compound, space group, functional, formation energy from the elements [eV atom⁻¹]
monoclinic Ti₄C₂O, C2/m, DFT (PBEsol), -1.37